{"formula": "L12 AuAg3", "sg": "Pm-3m", "case": "Pt substituting for Au, 1 in 8", "xc": "GGA-PBEsol", "substitution energy [eV]": 0.16}
{"formula": "MoIrCuAl₆", "sg": "Cm", "case": "Au atom occupying a Cu lattice site, 1 in 4", "xc": "PET-MAD-S 1.6 (machine-learned potential)", "remark": "doubtful: it relaxed to a cell whose proportions differ from the given one's by over 8%", "substitution energy [eV]": -1.21}
{"formula": "TiSiC2", "sg": "P3m1", "case": "Al substituting for Ti, 1 in 9", "xc": "PET-MAD-S 1.6 (machine-learned potential)", "substitution energy [eV]": 1.19}
{"formula": "c-BP", "case": "S atom occupying a P lattice site, 1 in 27", "xc": "PET-OMat-S (machine-learned potential)", "substitution energy [eV]": 1.12}
{"formula": "γ-InSe", "sg": "R3m", "case": "Cl atom occupying a Se lattice site (site 1 of 2), 1 in 14", "xc": "PBE+D3(BJ)", "substitution energy [eV]": 0.43}
{"formula": "Cd₄Hg₂SSe₅", "sg": "P3m1", "case": "P atom occupying a Se lattice site (site 5 of 5), 1 in 15", "xc": "r²SCAN", "substitution energy [eV]": 2.07}
{"formula": "rocksalt ZrN", "case": "Nb atom occupying a Zr lattice site, 1 in 16", "xc": "GGA-PBEsol", "substitution energy [eV]": 1.53}
{"formula": "LiPd₄AgAl₂", "sg": "R3̄m", "case": "Ni atom occupying an Ag lattice site, 1 in 4", "xc": "GGA-PBE", "remark": "doubtful: it includes the strain energy of another functional's geometry", "substitution energy [eV]": -0.19}